DFT results

r²SCAN+rVV10 run on C18H30Ag6N4O18S2 in P-1 finished: Ag–N nearest-neighbor distance = 2.15 Å, Ag–O nearest-neighbor distance = 2.15 Å
r²SCAN run on Li3Tb2DyS6 in C2/m finished: number of electrons in occupied 5d states per Tb atom = 1.8, number of electrons in occupied 5d states per Dy atom = 1.8, number of electrons in occupied 3p states per S atom = 4.9, DOS-weighted average of E − E_VBM over occupied S 3p states = -1.78 eV
r²SCAN run on Sr3Cu2In3 in C2/m finished: ħω_p = 3.94 eV, v_F,rms = 5.82 ×10⁵ m/s, product of electrical resistivity ρ and carrier mean free path λ = 19.5 ×10⁻¹⁶ Ω m², min. plasma freq. = 2.57 eV, largest principal plasma frequency = 4.89 eV, best-axis ρλ = 13.1 ×10⁻¹⁶ Ω m²
r²SCAN run on C2 Hf3 In2 Zr1 in P3m1, trigonal finished: elastic tensor component C11 = 286 GPa, elastic tensor component C12 = 67.3 GPa, elastic tensor component C13 = 64.9 GPa, elastic tensor component C33 = 255 GPa, elastic tensor component C44 = 87.6 GPa, elastic tensor component C14 = -1.3 GPa